{"compound": "Hf2ZrGa3Al6", "space_group": "Fmmm", "system": "at 2 GPa", "method": "r²SCAN", "min. optical phonon freq. at Γ (imag. as negative) [cm⁻¹]": 72.51}
{"compound": "Zn2MnI6", "space_group": "P-31m", "method": "HISS", "calculated bandgap energy [eV]": 3.18}
{"compound": "Tl2SrPbBr6", "space_group": "R3", "method": "r²SCAN", "remark": "without LO-TO splitting", "highest optical phonon frequency at Γ [cm⁻¹]": 146}
{"compound": "CaPdCoP2", "space_group": "F222", "method": "r²SCAN", "D(E) averaged from about 0.4 eV below to about 0.4 eV above E_F [states/eV per atom]": 0.351, "spin polarization near the Fermi level [%]": -19.87, "frequency of the highest optical mode at Γ in the computed cell [cm⁻¹]": 406.0, "maximum site-projected spin moment [Bohr magnetons]": 1.493}
{"compound": "dicopper tin trisulfide (Cu2SnS3)", "space_group": "Imm2, orthorhombic", "method": "HSE", "remark": "doubtful", "calculated bandgap energy [eV]": 0.48}
{"compound": "AgMgInS3", "space_group": "Cm, monoclinic", "method": "r²SCAN", "remark": "doubtful", "direction-averaged hole mass m_h (harmonic mean) [m0]": 1.138}
{"compound": "Ba2AuSi", "space_group": "R3m", "method": "GGA-PBEsol", "min. optical phonon freq. at Γ (imag. as negative) [cm⁻¹]": 57.44, "ab-plane electron-phonon resistivity at 300 K [micro-ohm cm]": 66.64, "phonon resistivity ρ_ph parallel to c at T = 300 K [micro-ohm cm]": 134.8, "electron-phonon coupling constant λ": 0.546, "electronic mean free path ℓ at 300 K [nm]": 4.184}
{"compound": "Cs2NaRhF6", "space_group": "Fm-3m, cubic", "system": "+1.5% biaxial strain in the (001) plane", "method": "r²SCAN", "crystallographic density D_x [g/cm3]": 4.967, "average nearest-neighbour interatomic distance [Å]": 2.253, "distance from fluorine to the closest atom in its first coordination shell [Å]": 2.000, "largest F–ligand distance in the first coordination shell [Å]": 2.006, "out-of-plane strain normal to (001) [%]": -1.244}
{"compound": "ordered Ga0.25Al0.75As0.5P0.25Sb0.25", "space_group": "Pm, monoclinic", "system": "-1% biaxial strain in the (001) plane", "method": "r²SCAN", "min. optical phonon freq. at Γ (imag. as negative) [cm⁻¹]": 57.72}
{"compound": "Au3Hg2In3Te8", "space_group": "P-4, tetragonal", "method": "SevenNet-l3i5 (machine-learned potential)", "enthalpy of formation [eV atom⁻¹]": -0.24}
{"compound": "NaCaBi", "space_group": "F-43m, cubic", "method": "MS2", "direction-averaged hole mass m_h (harmonic mean) [m0]": 1.436}
{"compound": "CdHfN2", "space_group": "R-3m, rhombohedral", "system": "on the lattice of MgHfN2", "method": "HSE", "min. optical phonon freq. at Γ (imag. as negative) [cm⁻¹]": 104.6}